With r2SCAN, we obtain for N2Zr3 [#167] an average volume per atom of 14.5 Å^3/atom.

With r2SCAN, we obtain for CrMoNi2O8(001) surface [#38] an E_surf of 0.79 J/m^2.

Calculations on CuFeNi4 [#12] with r2SCAN yield a heat of formation of 0.01 eV atom⁻¹.

Calculations on B19 MoIr [Pmma] (no spin) with r2SCAN yield a heat of formation of -0.34 eV atom⁻¹.